Calculated properties

r2SCAN+U with independent particles and HSE06's gap, at 633 nm gives YMoO3 (Pnma) (gap: HSE06, wavelength: 633, thickness: 200) a sub-direct-gap refractive index n(633 nm) of 2.34 and a Δn at 633 nm (for hν < direct E_g) of 0.101.